Calculated properties

At the DFT-r2SCAN level, tetragonal Ag1 Al3 Sc4 (I4/mmm, No. 139) shows a mean atoms-in-molecules (AIM) basin volume for Sc of 12.5 Å3, a mean atoms-in-molecules (AIM) basin volume for Ag of 26.3 Å3 and a mean atoms-in-molecules (AIM) basin volume for Al of 26.8 Å3.
According to DFT-r2SCAN, monoclinic Au1 Mo1 Ta1 (P2_1/m, No. 11) has a mean atoms-in-molecules (AIM) basin volume for Ta of 14.6 Å3, a mean atoms-in-molecules (AIM) basin volume for Mo of 17.0 Å3 and a mean atoms-in-molecules (AIM) basin volume for Au of 19.1 Å3.
At the DFT-r2SCAN level, orthorhombic Nb1 O5 P1 (Pna2_1, No. 33) shows a mean atoms-in-molecules (AIM) basin volume for Nb of 8.9 Å3, a mean atoms-in-molecules (AIM) basin volume for P of 2.8 Å3 and a mean atoms-in-molecules (AIM) basin volume for O of 16.5 Å3.
At the DFT-r2SCAN level, MoRh2Pt4 (C2/m) shows a mean atoms-in-molecules (AIM) basin volume for Mo of 12.1 Å3, a mean atoms-in-molecules (AIM) basin volume for Rh of 13.9 Å3 and a mean atoms-in-molecules (AIM) basin volume for Pt of 15.9 Å3.
At the DFT-r2SCAN level, Fe4Al13 (C2/m) shows a mean atoms-in-molecules (AIM) basin volume for Fe of 27.5 Å3 and a mean atoms-in-molecules (AIM) basin volume for Al of 9.9 Å3.
According to DFT-r2SCAN, orthorhombic Ag2 Ca1 Se4 Sn1 (Imma, No. 74) has a mean atoms-in-molecules (AIM) basin volume for Ag of 19.7 Å3, a mean atoms-in-molecules (AIM) basin volume for Ca of 13.4 Å3, a mean atoms-in-molecules (AIM) basin volume for Sn of 18.8 Å3 and a mean atoms-in-molecules (AIM) basin volume for Se of 28.9 Å3.
At the DFT-r2SCAN level, hexagonal Au4 Ca1 Mg1 (P6/mmm, No. 191) shows a mean atoms-in-molecules (AIM) basin volume for Ca of 13.7 Å3, a mean atoms-in-molecules (AIM) basin volume for Mg of 6.7 Å3 and a mean atoms-in-molecules (AIM) basin volume for Au of 26.0 Å3.
According to r2SCAN+rVV10, triclinic C32H30N6O6V2 (P-1, No. 2) has a mean atoms-in-molecules (AIM) basin volume for N of 11.0 Å3, a mean atoms-in-molecules (AIM) basin volume for H of 6.4 Å3, a mean atoms-in-molecules (AIM) basin volume for V of 6.9 Å3, a mean atoms-in-molecules (AIM) basin volume for C of 9.8 Å3 and a mean atoms-in-molecules (AIM) basin volume for O of 15.7 Å3.